First-principles data

transition-state theory on ωB97M-V//r²SCAN+rVV10 (no better than guessing on published processes) gives the initial uptake of tricarbonyl(trimethylenemethane)ruthenium after the inhibitor trimethoxy(propyl)silane (100 Pa; a layer with a one-molecule gap in each cell wherever it stays) on H-terminated Si(100)-(2×1) (one H per dimer atom) vs. a-SiO2 (4.1 OH/nm²) (partial pressure of the precursor: 10 Pa) (remark: r2SCAN+rVV10 missed its lab check on sticking probabilities; first steps on ideal surfaces, not a film's selectivity; one patch of a glass that a learned potential made; the reference surface relaxed to a lower form; the slab has a lower form; this approach missed its lab check on selectivity; uptake on H-terminated Si is rough) a log10 of the uptake rate on H-terminated Si over that on SiO2 (150 °C) of -10.5 and a log10 of the uptake rate on H-terminated Si over that on SiO2 (250 °C) of -7.1.